Computed values

crystal; system; method; remark; result
a free-standing (-101) film of 8 cation layers cut from monoclinic (P21/c) ZrO2; with 3 HF taken up on each face per 35 Å² cell; LDA on r²SCAN+rVV10 geometries; not checked against measurements; "surface energy γ (mean of both faces, relative to the crystal and free HF at 0 K) -1.2 J m-2; energy measured from the monoclinic (P21/c) bulk and a reservoir of free HF at 0 K -328.5 meV per cation; energy of adsorption on the initially bare film, per HF (negative when energetically favoured) -1.992 eV"
freestanding Hf0.5Zr0.5O2 membrane with (211) faces and 2 cation layers, derived from the antipolar orthorhombic Pbca polymorph; Miller indices referred to a 10.0 × 5.2 × 5.1 Å cell, alternating Hf and Zr planes, clean surface; one-shot HSE06 on r²SCAN+rVV10 orbitals and geometries; "not checked against measurements; it may have no barrier to the lower form; only metastable"; "surface energy γ (mean of both faces) 1.2 J m-2; energy measured from that of the bulk P21/c monoclinic structure 893.2 meV per cation"